Calculated properties

We ran LAK on r²SCAN geometries on an In atom (bonded to 5 O at 2.11 to 2.18 Å) in amorphous In-Zn oxide (In:Zn = 1:1) (defect-free, quenched sample 6) (remark: such values missed their lab check, which had only other elements; a learned potential made the glass) and found that its C_Q (e²qQ/h) of ¹¹⁵In is 131 MHz.

We ran r²SCAN on HSE06 geometries on a defect pair of the copper interstitial and gallium on the silicon site in low quartz (SiO2) (charge +1, spin 1/2, about C1 symmetry, nucleus: O with 2 Si at 1.63 to 1.66 Å and 1 Cu at 2.37 Å, 2.37 Å from the atom with the most spin) (remark: in a test radical the isotropic part was over 25% off the all-electron value) and found that its ¹⁷O A_iso is -12.5 MHz and its electron–nuclear dipolar coupling constant T for ¹⁷O (A∥ = A_iso + 2T) is -4.83 MHz.

When a defect pair of the boron vacancy and oxygen on the nitrogen site in cubic BN (charge +1, spin 3/2, about C3v symmetry, nucleus: N with 3 B at 1.53 Å, with the most spin, mean of 3 alike) is calculated with HSE06 (remark: a state with opposed spins is lower; not HSE06's ground state), the integrated p spin density inside the atomic PAW sphere is 0.525 electrons.

We ran r²SCAN ΔSCF on r²SCAN+rVV10 geometries on a C atom (in C6H17HfN2O; bonded to 2 H, N and C; one of 2 alike) of the adsorbed product of the step O-Hf(NEtMe)3* + H2O → O-Hf(NEtMe)2(OH)* + HNEtMe (earlier: Hf(NEtMe)4 binds at O-H and loses NEtMe as HNEtMe) on a-Ta2O5 (4.7 OH/nm²) (coverage 0.79 per nm²) (remark: not checked against measurements; one small patch, and a learned potential made the glass; the surface is metastable, as it has a lower form; the product may have lower forms) and found that its C 1s chemical shift referenced to the carbon atom bonded to 2 H, N and C in the free tetrakis(ethylmethylamido)hafnium molecule is -0.82 eV, its ΔBE_initial(C 1s) vs. C bonded to 2 H, N and C in gaseous Hf(NEtMe)4 is 0.05 eV and its final-state term of the C 1s CLS (total minus initial-state part) relative to C bonded to 2 H, N and C in gaseous TEMAH is -0.87 eV.

When the reactant complex of the gas-phase oxidative addition Rh(EtCp)(CO) + CH3CH2I → Rh(C2H5)(EtCp)I(CO) (singlet) is calculated with ωB97X-D3(BJ), the entropy difference ΔS vs. free reactants (298 K, 1 bar) is -177.7 J/(mol K) and the net Hirshfeld charge on the first reactant moiety is -0.17 e.

When an O vacancy with added 2 H near the interface of HfO2 on Si(001) (1.1 Å into the amorphous HfO2 from interface 1, the upper (001) face of Si against HfO2) is calculated with r2SCAN (remark: one site in one model; this method missed its lab check), the relaxed O-H bond length, charge +2 is 0.970 angstrom, the harmonic-approximation O-H stretch wavenumber ν̃ at q = +2 is 3633 cm^-1, the anharmonic O–H stretch-mode frequency at charge state +2 is 3409 cm^-1, the harmonic O-D stretch wavenumber at charge state +2 is 2645 cm^-1 and the O-D local vibrational mode (LVM) frequency with anharmonic correction, charge state +2 is 2527 cm^-1.

When a Co atom (bonded to N and 3 C, and to 3 Ru of the surface) of intact adsorbed Co(CO)3(NO) on Ru(0001), with a quarter layer of O in hcp hollows (2×2) (coverage 0.99 per nm²) is calculated with r²SCAN+rVV10, the length of the Co–N bond is 1.63 angstrom, the length of the Co–C bond is 1.87 angstrom, the Co–Ru bond length to the surface is 2.60 angstrom and the height along the surface normal, measured from the adsorbate-free slab's topmost heavy atom is 1.1 angstrom.

We ran HSE06 on a defect pair of the oxygen vacancy and germanium on the zirconium site in monoclinic ZrO2 in P2_1/c (charge +1, spin 1/2, on the O site with 3 Zr at a mean 2.09 Å, about C1 symmetry, nucleus: O with 1 Ge at 1.82 Å and 2 Zr at 2.07 to 2.18 Å, 1.82 Å from the atom with the most spin) (remark: this charge is never the stable one) and found that its ¹⁷O principal hyperfine coupling constant (smallest in magnitude) is -31.0 MHz, its ¹⁷O principal hyperfine coupling constant (middle by magnitude) is -31.3 MHz, its oxygen-17 hyperfine interaction tensor eigenvalue farthest from zero is -67.3 MHz and its core contribution to the ¹⁷O Fermi contact term is 9.18 MHz.

When formerly bare GaN(10-10) after exchanging 1.0 N per nm² for Br at 3 Br per N (0.99 nm² cell) is calculated with r²SCAN+rVV10, the valence band maximum of the slab's upper half relative to vacuum is -6.89 eV and the LUMO level of the upper half of the slab relative to vacuum is -4.88 eV.

We ran ωB97M-V/SMD//B3LYP-D4 on the aqueous-phase attack of H2O on the oxide of SiGe (modeled by the Ge(OH)3-OSiH3 cluster) with rupture of the Ge–O bond (4 further explicit waters, in pure water, associative path) (remark: this method missed its lab check) and found that its ΔG‡ at 25 °C (maximum rise in G from the reactants or any prior minimum) is 52.9 kJ/mol and its base-10 logarithm of the per-bond Eyring rate (s⁻¹) in neat water at 25 °C is 3.5.

When sulfur on the oxygen site in beta-Ga2O3 in C2/m (charge +4, on the O site with 3 Ga at 1.84 to 1.94 Å) is calculated with r2SCAN (remark: such values missed their lab check; metastable, as the same atoms form a lower defect), the O 1s E_B(defective) − E_B(pristine) in the initial-state picture for an atom 3.1 Å from the defect centre is 1.87 eV, the O 1s E_B(defective) − E_B(pristine) in the initial-state picture for an atom 3.2 Å from the defect centre is 1.50 eV, the O 1s E_B(defective) − E_B(pristine) in the initial-state picture for an atom 3.4 Å from the defect centre is 1.45 eV, the O 1s E_B(defective) − E_B(pristine) in the initial-state picture for an atom 3.6 Å from the defect centre is 1.18 eV and the O 1s E_B(defective) − E_B(pristine) in the initial-state picture for an atom 3.9 Å from the defect centre is 1.80 eV.

When interstitial Cu in alpha-quartz GeO2 in P3121 (in the lowest form on its migration path) is calculated with HSE06 (remark: a rival form or path lies close; the supercell may bias an open shell's anisotropy; not checked against measurements), the lowest principal elastic dipole moment at charge +2 and E_F = E_v (positive sign: defect expands the lattice) is -1.4 eV, the median eigenvalue of P_ij for q = +2 and E_F = E_v (positive = lattice expansion) is -0.6 eV and the highest principal component of the elastic dipole tensor, P_max (charge state +2, Fermi level at the valence band maximum, positive for expansion of the host) is 3.9 eV.

We ran PBEsol on HSE06 geometries on a defect pair of the hydrogen interstitial and yttrium on the hafnium site in ordered Hf0.5Zr0.5O2 in Pc (polar orthorhombic phase, Hf and Zr in alternate (001) planes, charge -1, spin 1/2, about C1 symmetry, nucleus: Zr with 7 O at 2.03 to 2.30 Å, 3.55 Å from the atom with the most spin) (remark: hardly checked against measurements for such a metal; this charge is never the stable one; much of the isotropic part may be the PAW potential's error; the isotropic part is numerically unsure by about 3 MHz; the orbital term is left out, and may be large; the isotropic part lacks core polarization) and found that its ⁹¹Zr Fermi contact term A_iso is -10.8 MHz.

We ran r²SCAN on r²SCAN+rVV10 geometries on the reaction Si-O + HBr → Si-Br + H-O of one molecule with one Si-O bond in OSG (SiCOH) with one methyl group per three Si atoms (modeled as Si30C10O55H30) (at one 1.65 Å bond picked for a low transition state, with the attacked Si bonded to 3 O and 1 C, and the leaving O to 2 Si at an angle of 122° to the bond) (remark: barely checked against measurements; the glass is a bond-switching model; probably about 0.2 eV too low, to judge by coupled cluster on molecules) and found that its transition-state energy relative to the gas-phase molecule and pristine glass is 1.01 eV and its activation energy relative to the molecule's lowest-energy state next to the bond is 1.23 eV.

We ran HSE06 on palladium on the aluminum site in sapphire (Al2O3) (charge 0, spin 1/2, about C1 symmetry, nucleus: O with 3 Al at 1.87 to 2.02 Å and 1 Pd at 2.01 Å, 2.01 Å from the atom with the most spin, mean of 3 alike) and found that its integrated p spin density inside the atomic PAW sphere is 0.018 electrons.

When the reaction Cu(hfac)(vtms)* → Cu(vtms)* + hfac* on Al-terminated θ-CuAl2(001) precovered with 5.5 C2H5 per nm² (1.83 nm² cell, hfac: hexafluoroacetylacetonate, vtms: vinyltrimethylsilane, SiC5H12) is calculated with harmonic transition-state theory on r²SCAN+rVV10//rev-vdW-DF2 (remark: the same calculation in rev-vdW-DF2 missed its lab check on clean surfaces' barriers; the surface itself rearranges; the layer rearranges into a higher form than its reference, and a lower one may exist; any barrier to entering the layer is left out; no saddle was found on the path; may be too fast, as any rise to the separated fragments isn't counted), the decadic logarithm of the reactive sticking coefficient at 300 °C in the absence of blocking by the layer is -5.0.

We ran r2SCAN on an O vacancy with added H and OH near the interface of HfO2/SiO2 on Si(001) (0.1 Å into the amorphous SiO2 from interface 1, the upper (001) face of Si against SiO2) (remark: one site in one model; one charge is only metastable; a lower structure may be missing; the same calculation in HSE06 missed its lab check) and found that its ε(+2/+1) − E_VBM, Si is -0.07 eV, its ε(+2/0) − E_VBM, Si is -0.42 eV and its ε(+1/0) − E_VBM, Si is -0.77 eV.

When La on Mo's site in free-standing monolayer 2H-MoTe2 is calculated with HSE06, the most positive stable charge state is 0.00 e and the lowest stable charge state is -2 e.

When a zero-bias junction of w-Ga0.67Sc0.33N(0001) with Si-terminated CoSi2(111) on both sides (8 cation planes thick, ordered alloy with zigzag chains of the rarer cation, fluorite-type CoSi2 strained to fit the film, abrupt single-domain model, at the interface that the polarization points toward) is calculated with r²SCAN+rVV10 (remark: not checked against measurements), the areal density of Sc(film)–Co(electrode) contacts is 4.7 per nm², the minimum d(Sc–Co) across the interface (film Sc, electrode Co) is 2.76 angstrom, the mean contact distance between the film's scandium and the electrode's cobalt atoms is 3.18 angstrom, the areal density of Ga(film)–Co(electrode) contacts is 3.5 per nm², the minimum d(Ga–Co) across the interface (film Ga, electrode Co) is 2.80 angstrom and the mean contact distance between the film's gallium and the electrode's cobalt atoms is 2.88 angstrom.

When N diffusion along the coincidence interface of Ir(111) with N-terminated wurtzite AlN(000-1) (matched at 4:3 surface cells, rotated by 30°, AlN strained by 1% and 1%) is calculated with r2SCAN (remark: this method missed its lab check; an idealized interface), the segregation energy from the Ir lattice interior, most stable bulk site as reference (negative = stable segregation) is -1.74 eV.

When a defect pair of the lithium interstitial and strontium on the hafnium site in m-HfO2 (charge 0, spin 1/2, about C1 symmetry, nucleus: O with 1 Li at 2.01 Å, 2 Hf at 2.02 to 2.10 Å, 1 O at 2.11 Å and 1 Sr at 2.46 Å, 2.11 Å from the atom with the most spin) is calculated with HSE06 (remark: this charge is never the stable one), the integrated p spin density inside the atomic PAW sphere is 0.370 electrons.

We ran PBEsol + Kubo-Greenwood on randomly placed Pt atoms on Cu sites in Cu in Fm-3m (12.0 per 100 lattice sites, atoms at rest, averaged over directions) (remark: spin-orbit coupling, which is left out, would probably raise it) and found that its residual electrical resistivity is 17.2 micro-ohm cm and its ρ_res/c (c = defect concentration) is 1.4 μΩ cm per % of sites.

When an O atom (bonded to 1 Ga and 3 Zn; to 1 Ga and 2 Zn without the defect; 2.63 Å from the defect) at interstitial H (charge -1; as a hydroxyl; nearest metals Zn at 2.2 Å, Zn at 2.3 Å, Ga at 2.4 Å, Ga at 2.5 Å and Zn at 2.6 Å) in amorphous Ga-Zn mixed oxide with a molar Ga-to-Zn ratio of 1:1 is calculated with r2SCAN (remark: not checked against measurements; a learned potential made the glass; metals trap two of the electrons; includes a lasting rearrangement of the glass; without the cell's charged background, about 0.2 eV higher per unit of positive charge; with the core hole its sign may differ), the initial-state O 1s core-level binding energy shift relative to the O average in the defect-free film is -0.42 eV and the defect-induced initial-state shift in the O 1s binding energy of the same atom is -0.34 eV.

When an In vacancy near the Al2O3/As-terminated In0.5Ga0.5As(001) interface (8.4 Å into the In0.5Ga0.5As from interface 2, the lower As-terminated (001) face of In0.5Ga0.5As against Al2O3, at a site bonded to 4 As, Fermi level at the VBM of In0.5Ga0.5As, against tetragonal In) is calculated with r2SCAN (remark: one site in one model; the defect moves or rebonds away from this site; not checked against measurements), the formation energy for a defect charge of +3 is 3.42 eV, the formation energy for a defect charge of +2 is 3.48 eV and the formation energy for a defect charge of 0 is 3.55 eV.

When an ordered alloy with Ca on 1 of 16 Mo sites in Mo in Im-3m (neutral Mo15Ca cell of symmetry Pm-3m, in tension along [100], other stresses relaxed) is calculated with r2SCAN, the length of the most stretched Mo–Mo bond at 12.5% tensile strain is 3.762 angstrom and the length of the most stretched Mo–Mo bond at 15% tensile strain is 3.904 angstrom.

When a surface Ti atom (bonded to 5 N, and to I of the adsorbate; level with the adsorbate-free surface's top heavy atom; one of 4 alike) beside intact adsorbed SiI4 on bare TiN(100) (coverage 0.86 per nm²) is calculated with PBEsol ΔSCF on r²SCAN+rVV10 geometries (remark: its lab check passed, but had no case like this; partly dissociated, with a bond stretched by over 18%; its calibration, in a metal, may not carry over; at best metastable, as a reacted form is lower), the binding energy of the Ti 2p3/2 photoemission line (zero at the Fermi level, calibrated using one measured line) is 455.02 eV.

When an O atom (neighbours Zn at 1.94 Å (which has 4 O), Zn at 2.04 Å (4 O), Zn at 2.05 Å (5 O), In at 2.06 Å (5 O)) in amorphous In-Zn mixed oxide with a molar In-to-Zn ratio of 1:5 (defect-free, quenched sample 4, 1 eV broadening, energy scale calibrated to ZnO's measured peak) is calculated with r²SCAN with half a core hole (remark: such values missed their lab check; a learned potential made the glass), the oxygen K-edge XAS onset (0.25 Mb cross-section threshold) is 531.38 eV, the spectral centroid E_c of the oxygen K-edge absorption in the range 528 to 548 eV is 538.80 eV, the E_peak (O K-edge XAS, peak 1 of 4) is 532.9 eV, the energy of the 2nd of 4 peaks in the O K-edge XANES is 535.3 eV, the energy of the 3rd of 4 peaks in the O K-edge XAS spectrum is 537.9 eV and the O K-edge XAS peak position (4th of 4 peaks) is 541.2 eV.

We ran HSE06 on a defect pair of titanium on the silicon site and carbon on the silicon site in beta-Si3N4 (net spin 1 μB at charge +1 and 0 μB at charge 0, in a metastable form at charge +1) and found that its configuration-coordinate difference ΔQ between the q = +1 and q = 0 equilibrium geometries is 1.17 amu^½ Å and its maximum displacement of any atom between the q = +1 and q = 0 geometries is 0.11 angstrom.

When a defect pair of oxygen on the phosphorus site and nitrogen on the phosphorus site in GaP (charge +1, Cs symmetry, local vibrational mode: the 3rd highest of 6, shared by the defect's N and O) is calculated with PBEsol at r²SCAN's lattice, the vibrational wavenumber in the harmonic approximation using a cell with 64 sites and a single k point is 427 cm^-1.

When the band of the antisymmetric Si-H stretch of SiH2 bonded to two Ge (one mode per cell) at the reacting site before the step SiH2* → Si* + H2(g) (bridging the two atoms of one dimer (Ge and Ge)) on Si(001)-2×1 with the top layer replaced by Ge, H-covered elsewhere (2.4 nm² cell) is calculated with r²SCAN+rVV10 (remark: not checked against measurements), the infrared band strength per cell for out-of-plane polarisation is 0.0 km/mol.

We ran RPBE on Ni at the Σ5 (210)[001] symmetric tilt grain boundary in fcc Al (one solute atom per 0.89 nm²) (remark: only its sign in r2SCAN was checked against measurements; may depend on the cell's size) and found that its ΔW_sep per solute atom (Rice-Wang), solute at the most stable site of either fracture surface, negative for embrittlement is 0.74 eV.

We ran ωB97X-D3(BJ) on the gas-phase protolysis MoH2(EtCp)2 + HI → MoH2(EtCp)I + EtCpH (EtCpH: 1-ethylcyclopentadiene) and found that its entropy of the singlet transition state relative to the separated reactants at 298 K and 1 bar is -154.3 J/(mol K) and its zero-point energy correction to the activation enthalpy from separated reactants (singlet pathway) is 0.7 kJ/mol.